DFT results

HSE06 run on C₃Hf₅Sn₂ [P1̄], neutral Vac(C) center (site 1 of 2), 30-atom host supercell finished: density of states N(E) averaged over approximately E_F ± 0.4 eV = 0.289 states/eV per atom
v2-sregTM run on IInTe [C2/m], neutral Te(I) center, 36-atom host supercell finished: net magnetic moment of the simulation cell (spin only) = 1.065 μ_B, largest atomic spin magnetic moment = 0.433 μ_B
r2SCAN run on CrGe₅Ni₁₂ [P6̄2m], dopants on mutually distant sites finished: a-axis lattice constant = 6.926 Å, c-axis lattice parameter = 10.01 Å, closest separation of the Cr atom pair = 5.003 Å
PBEsol run on CoFe₆Ge [C2/m] finished: density of states N(E) averaged over approximately E_F ± 0.4 eV = 0.825 states/eV per atom, spin polarisation of the electronic states near the Fermi level = -21.20 %, largest atomic spin magnetic moment = 2.417 μ_B
HSE06 run on AuFeZn (001) surface [P4/nmm], 9.5-Å-thick slab finished: density of states N(E) averaged over approximately E_F ± 0.2 eV = 0.256 states/eV per atom, spin polarisation of the electronic states near the Fermi level = -22.25 %, largest atomic spin magnetic moment = 3.095 μ_B
PBEsol run on NbV₂W₉ [Immm] finished: bulk modulus K = 291 GPa
MS-PBEl run on IrPt3 [P4/nmm] (remark: doubtful: it includes the strain energy of another functional's geometry) finished: formation enthalpy = 0.0 eV atom⁻¹
HSE06 run on BaGa₂Si₂ (110) surface [Cmcm], 11.9-Å-thick slab (remark: doubtful: it includes the strain energy of another functional's geometry) finished: surface energy per unit area = 0.9 J/m²